| compound | space group | case | functional | calculated widest gap near the Fermi level [eV] | calculated gap between filled and empty levels [eV] |
|---|---|---|---|---|---|
| pyrite FeS2 | Pa-3 | neutral Fe vacancy, 24-atom cell | r2SCAN | 0.617 | 0.000 |